4H-SiC, scandium replacing carbon (Sc_{C}), 4H, h-site C, charge +3, 2 unpaired electrons, Sc off-site, interstitial-plus-vacancy-like
functional: hybrid DFT (HSE06)
remark: from a small supercell, whose images affect the defect strongly
distance from Sc to Si (the 2nd to 3rd nearest Si among the neighbors of Sc and of its starting site): 2.42 Å
stretching force constant between Sc and Si (the 2nd to 3rd nearest Si among the neighbors of Sc and of its starting site): 11.3 eV/Å²
distance from Sc to Si (the 4th to 5th nearest Si among the neighbors of Sc and of its starting site): 2.46 Å
stretching force constant between Sc and Si (the 4th to 5th nearest Si among the neighbors of Sc and of its starting site): 8.8 eV/Å²
distance from Sc to Si (the 6th nearest Si among the neighbors of Sc and of its starting site): 3.28 Å
stretching force constant between Sc and Si (the 6th nearest Si among the neighbors of Sc and of its starting site): -0.3 eV/Å²